According to DFT-r2SCAN, Cl-for-Si substitution at the (211) twin boundary in C11b WSi₂ (solute swapped for a Si atom 1.2 Å from the plane of the boundary, one per 0.85 nm² of boundary area) (remark: not checked against measurements) has a segregation energy from a substitutional site in bulk WSi2 (negative if bound) of -1.65 eV.